DFT results

[HSE06] diamond cubic silicon, substitutional Mn dopant (MnSi), charge -2, spin 5/2, about Td symmetry, nucleus: Si with 4 Si at 2.34 to 2.36 Å, 5.96 Å from the atom with the most spin, mean of 12 alike: net spin within the atom's Voronoi cell = 0.009 electrons, s-orbital spin population in the atom's PAW sphere = 0.001 electrons, N_p↑ − N_p↓ in the atom's PAW sphere = 0.003 electrons
[ωB97X-D3(BJ)] gaseous ScCl3, name: scandium trichloride: central atom–ligand distance d(Sc–Cl) = 2.268 angstrom, θ(Cl–Sc–Cl) = 120 °
[PBEsol] w-aluminum nitride, interstitial Mg (Mgᵢ) diffusion, path: the lowest for long-range travel within one plane, charge +2 (remark: a rival form or path lies close; not checked against measurements): lowest eigenvalue of the saddle-point elastic dipole tensor relative to the orientation-averaged ground state (positive for lattice expansion) = -1.0 eV, middle eigenvalue of ΔP = P_saddle − ⟨P_ground state⟩, with ⟨ ⟩ the average over orientations (positive for lattice expansion) = 1.3 eV, ΔP_max, largest principal elastic dipole of the transition state after subtracting the orientation-averaged ground-state dipole (positive for dilatation of the crystal) = 4.7 eV
[r2SCAN] amorphous In-Ga-Zn oxide (In:Ga:Zn = 1:3:2), O atom (bonded to 2 Ga and 1 Zn; to 2 Ga and 2 Zn without the defect; 2.78 Å from the defect) at an O vacancy holding two H (charge +2; as one H on metal and a hydroxyl; the missing O was bonded to 1 Ga and 3 Zn; nearest metals Ga at 1.7 Å, Zn at 2.1 Å, Zn at 2.2 Å, Zn at 2.7 Å and Ga at 3.0 Å) (remark: such values missed their lab check; a learned potential made the glass; includes a lasting rearrangement of the glass): ¹⁷O QCC (C_Q) = 5.13 MHz, EFG tensor asymmetry = 0.28
[r2SCAN+rVV10] tin-doped monoclinic ZrO₂, S.G. P21/c, 6.25% cation-site doping, 1.56% of O sites vacant and uncompensated, unstressed, disorder represented by a single Zr₃₀Sn₂O₆₃ quasirandom cell (remark: not checked against measurements): ε_r^S (static, mean) = 20.4, ⟨ε_∞⟩ = 5.00, minimum principal value of the static relative permittivity tensor at fixed strain = 16.7, middle principal static relative permittivity at fixed strain = 21.3, ε_max^S (static, largest principal value) = 23.2
[r2SCAN] InGaZnO₄ in a low-density amorphous state at 4.75 g/cm³, In atom (bonded to 5 O; 3.96 Å from the defect) at interstitial H (charge -1; as a hydroxyl; nearest metals In at 2.5 Å, Zn at 2.6 Å, In at 2.8 Å, Zn at 2.8 Å and Zn at 2.8 Å) (remark: not checked against measurements; a learned potential made the glass; metals trap two of the electrons, and in HSE06 such forms are almost never as stable as charge +1; includes a lasting rearrangement of the glass; without the cell's charged background, about 0.2 eV higher per unit of positive charge; with the core hole its sign may differ): In 1s XPS binding energy shift (initial-state approximation) referenced to the mean of all In sites in the defect-free film = -0.36 eV, initial-state ΔBE(In 1s) vs. the same atom without the defect = -0.20 eV
[vdW-DF2] Bi(OtBu)3 adsorbed on bare Cu(111), molecular adsorption, coverage 0.67 nm⁻²: closest bonding distance of adsorbate Bi to surface Cu = 2.65 angstrom
[ωB97X-D3(BJ)] the transition state of the gas-phase protolysis TaCl5 + HCOOH → Ta(HCOO)Cl4 + HCl, singlet path: r(H–Cl) for the bond being formed = 1.29 angstrom, Mayer bond index for the forming H-Cl bond = 0.95
[PBE0-D3(BJ)/SMD//B3LYP-D4] H₃PO₄-assisted hydrolysis of the Si–O bond in Si(CH₃)₃-OSiH₃ (a low-k organosilicate cluster model) in aqueous solution, extra explicit H2O: 3, etchant: 1 mol/L, pathway: direct, no adduct (remark: this method missed its lab check): overall free-energy barrier ΔG‡ (25 °C, largest climb from the reactants or any earlier minimum) = 102.2 kJ/mol, log10 of the Eyring rate constant per bond (s⁻¹) at 25 °C and 1 M etchant = -5.1
[B2GP-PLYP-D3(BJ)//ωB97X-D3(BJ)] process SeH(CF₃)(g) + e⁻ → Se(CF₃)(g) + H⁺(g) + 2e⁻ (remark: not checked against measurements): thermodynamic energy threshold E_thr at 0 K = 16.78 eV
[detailed balance with unit sticking on rev-vdW-DF2] SiCl₃CH₃ adsorbed on the Si-terminated (112) surface of tetragonal MoSi₂ (remark: this method missed its lab check on binding energies): common logarithm of the desorption rate coefficient k_des in s⁻¹ at 200 °C = 12.0, common logarithm of the desorption rate coefficient k_des in s⁻¹ at 300 °C = 12.6, common logarithm of the desorption rate coefficient k_des in s⁻¹ at 400 °C = 13.0
[PBEsol ΔSCF on r2SCAN+rVV10 geometries] ZrO₂(1̄11) (monoclinic, hydroxylated, bridging OH at 4.5 nm⁻²), O atom (bonded to Ru, and to Zr of the surface; one of 2 alike) of intact adsorbed RuO4, adsorbed at a surface density of 0.75 × 10¹⁴ per cm² (remark: not checked against measurements; a bond of the surface opens; less sure, as electrons probably drifted into a level that the hole pulls down): O 1s CLS vs. Ru-bonded O in gas-phase RuO₄ = -4.00 eV
[r2SCAN] regular C-C bond with added H near the interface of SiO2 on the polar faces of 4H-SiC (model 4), Si-face (0001) 4H-SiC under study at interface 1 with SiO₂, defect depth 1.1 Å in the 4H-SiC (remark: one site in one model; the passivant doesn't stay bonded at the defect; the defect moves or rebonds away from this site; not checked against measurements): passivation reaction energy referenced to H₂ molecules, with the Fermi level at midgap of 4H-SiC (negative = exothermic) = 0.72 eV
[LDA on r2SCAN+rVV10 geometries] 180° domain wall on the (213̄0) plane in wurtzite Al₀.₉₅₄B₀.₀₄₆N, array of kinks spaced 2.5 cells apart on an IDB*, wall moves as the kinks move, one random distribution of the atoms over 216 sites (remark: not checked against measurements): domain wall formation energy per unit area = 274 mJ/m²
[optB88-vdW//rev-vdW-DF2] Magnéli phase V₅O₉ (remark: not checked against measurements; open d shells are described poorly without a U): harmonic formation enthalpy at 298 K relative to solid V and gaseous O₂ at 1 bar = -2.603 eV per atom
[r2SCAN] N dopant at the O site of amorphous In-Zn-O with cation ratio In:Zn = 5:1, charge -1, as a nitride ion, with N bonded to Zn at 1.96 Å, In at 2.15 Å, In at 2.16 Å, In at 2.28 Å, Zn at 2.48 Å (remark: a learned potential made the glass): highest harmonic LVM wavenumber of the defect in a rigid host = 578 cm^-1, atoms-in-molecules (AIM) charge on that nitrogen atom = -1.54 e